Simulation summary

* CoNi7Si2Ge2 [Pm], at 10 GPa: DFT-r2SCAN lattice parameter a 4.929 angstrom, lattice parameter b 3.670 angstrom, cell length c 7.024 angstrom, crystal density 8.772 g cm⁻³, average nearest-neighbour interatomic distance 2.294 angstrom, min. Ge–1NN distance 2.307 angstrom
* Zr3S4Te2 [#164]: DFT (LDA) (remark: doubtful: it includes the strain energy of another functional's geometry) enthalpy of formation -1.41 eV atom⁻¹
* Zn2BaCs2Te4 [#12]: DFT-PBEsol crystal density 5.088 g cm⁻³, average nearest-neighbour interatomic distance 2.963 angstrom, lattice parameter a 17.76 angstrom, lattice parameter b 4.551 angstrom, cell length c 9.032 angstrom, conventional unit cell angle β 111.0 °
* Li2O (lithium oxide) [#62]: DFT-r2SCAN CBM effective mass 0.85 m0
* Ag5Y2Si2 [#123]: DFT-r2SCAN crystal density 7.360 g cm⁻³, average nearest-neighbour interatomic distance 2.673 angstrom, lattice parameter a 4.188 angstrom, cell length c 9.947 angstrom, average distance from the Ag site to its first coordination shell 2.873 angstrom
* ZnHg2SeTe2 [#156]: DFT (LDA) atomic volume 28.9 Å³ per atom
* Ti5Sc3C8 [#166]: PET-OMat-S (machine-learned potential) single-crystal elastic constant C44 130.0 GPa, polycrystalline Poisson's ratio ν (Hill average) 0.254, polycrystalline longitudinal sound velocity 9.032 km s⁻¹, transverse sound velocity v_t of the polycrystalline aggregate 5.185 km s⁻¹, Θ_D (elastic) 769.5 K
* NiPtZr3Hf3 [#146]: DFT-PBEsol (remark: without LO-TO splitting) highest phonon wavenumber at q = 0 (without LO–TO splitting) 237 cm-1